First-principles data

Within r²SCAN, a-Si₀.₄₆Al₀.₄₄Ti₀.₁O₁.₂₇₃N₀.₃₃₈ (remark: a learned potential made the glass) is found to have a formation energy of -2.567 eV/atom.
amorphous Si41Al33Ta26 oxynitride with 7% N was studied in r²SCAN (remark: a learned potential made the glass), where its formation energy equals -2.811 eV/atom.
Within r²SCAN+D3, a-As₃₆Sb₁₁S₅₃ (remark: a learned potential made the glass) is found to have a formation energy of -0.084 eV/atom.
a-Si₀.₆₂Al₀.₂₃Ta₀.₁₅O₁.₆₈N₀.₁₈₇ was studied in r²SCAN (remark: a learned potential made the glass), where its formation energy equals -2.708 eV/atom.
Within r²SCAN, amorphous 78.8SiO₂–16.4Al₂O₃–4.8Y₂O₃ (mol%) (remark: a learned potential made the glass) is found to have a formation energy of -3.024 eV/atom.
amorphous 70.7SiO₂–11.6Sc₂O₃–10.4Y₂O₃–7.3TiO₂ (mol%) was studied in r²SCAN (remark: a learned potential made the glass), where its formation energy equals -3.198 eV/atom.
amorphous Ge32Te68 was studied in r²SCAN+D3 (remark: a learned potential made the glass), where its formation energy equals 0.058 eV/atom.
amorphous 61.1SiO₂–22.2Ta₂O₅–16.7Y₂O₃ (mol%) was studied in r²SCAN (remark: a learned potential made the glass), where its formation energy equals -3.126 eV/atom.
amorphous 70.1SiO₂–26.6Al₂O₃–3.2La₂O₃ (mol%) was studied in r²SCAN (remark: a learned potential made the glass), where its formation energy equals -3.025 eV/atom.
a-Si₀.₄₂Y₀.₄La₀.₁₈O₁.₂₀₂N₀.₃₃₉ was studied in r²SCAN (remark: a learned potential made the glass), where its formation energy equals -2.976 eV/atom.
a-Si₀.₅₉Y₀.₄₁O₁.₁₁₃N₀.₄₅₅ was studied in r²SCAN (remark: a learned potential made the glass), where its formation energy equals -2.705 eV/atom.
Within r²SCAN, a-Si₀.₅₁Al₀.₄₉O₀.₉₉N₀.₅₁ (remark: a learned potential made the glass) is found to have a formation energy of -2.297 eV/atom.
Within r²SCAN, a-Si₀.₇₄Ta₀.₂₆O₁.₇₁₂N₀.₂₇₉ (remark: a learned potential made the glass) is found to have a formation energy of -2.594 eV/atom.
amorphous 87SiO₂–10.2Y₂O₃–2.8La₂O₃ (mol%) was studied in r²SCAN (remark: a learned potential made the glass), where its formation energy equals -3.093 eV/atom.
amorphous Si90Al10 oxide was studied in r²SCAN (remark: a learned potential made the glass), where its formation energy equals -2.907 eV/atom.
a-As₂₆S₇₄ was studied in r²SCAN+D3 (remark: a learned potential made the glass), where its formation energy equals -0.011 eV/atom.
Within r²SCAN+D3, a-Ge₂₇Se₄₄.₅Te₂₈.₅ (remark: a learned potential made the glass) is found to have a formation energy of -0.087 eV/atom.
amorphous Si58La24Al18 oxide was studied in r²SCAN (remark: a learned potential made the glass), where its formation energy equals -3.157 eV/atom.
Within r²SCAN+D3, a-Ge₃₇Ga₁₅Sb₆S₄₂ (remark: a learned potential made the glass) is found to have a formation energy of -0.246 eV/atom.
Within r²SCAN, amorphous Si77Al23 oxynitride with 14% N (remark: a learned potential made the glass) is found to have a formation energy of -2.623 eV/atom.
Within r²SCAN+D3, a-As₂₃Sb₂₁S₅₆ (remark: a learned potential made the glass) is found to have a formation energy of -0.132 eV/atom.
Within r²SCAN+D3, a-Ge₂₁Sb₁₅S₆₄ (remark: a learned potential made the glass) is found to have a formation energy of -0.269 eV/atom.
a-Si₀.₆₆Mg₀.₃₄O₁.₄₆₈N₀.₁₂₈ was studied in r²SCAN (remark: a learned potential made the glass), where its formation energy equals -2.741 eV/atom.
Within r²SCAN, amorphous 36.1Al₂O₃–40.8SrO–23.1SiO₂ (mol%) (remark: a learned potential made the glass) is found to have a formation energy of -3.178 eV/atom.
a-Mg₀.₄₉Si₀.₄₅Ti₀.₀₆O₀.₉₃₆N₀.₃₈₂ was studied in r²SCAN (remark: a learned potential made the glass), where its formation energy equals -2.366 eV/atom.
Within r²SCAN, a-Si₀.₅₅Y₀.₃La₀.₁₅O₀.₉₆₃N₀.₅₄₂ (remark: a learned potential made the glass) is found to have a formation energy of -2.605 eV/atom.
amorphous Al61Si31Sr8 oxide was studied in r²SCAN (remark: a learned potential made the glass), where its formation energy equals -3.080 eV/atom.
Within r²SCAN, amorphous 83.1SiO₂–9.3Al₂O₃–7.7MgO (mol%) (remark: a learned potential made the glass) is found to have a formation energy of -2.920 eV/atom.
a-Si₀.₆Y₀.₄O₀.₉₃₈N₀.₅₇₅ was studied in r²SCAN (remark: a learned potential made the glass), where its formation energy equals -2.517 eV/atom.
Within r²SCAN, a-Y₀.₄₄Si₀.₃₆Al₀.₁₄Ti₀.₀₆O₁.₃₃N₀.₂₅₃ (remark: a learned potential made the glass) is found to have a formation energy of -3.037 eV/atom.
Within r²SCAN+D3, a-Sb₂₅Ge₁₀Se₅₁.₄S₁₃.₇ (remark: a learned potential made the glass) is found to have a formation energy of -0.190 eV/atom.
a-Si₀.₅₄Y₀.₃₄Al₀.₁₂O₁.₁₃₈N₀.₄₂₁ was studied in r²SCAN (remark: a learned potential made the glass), where its formation energy equals -2.702 eV/atom.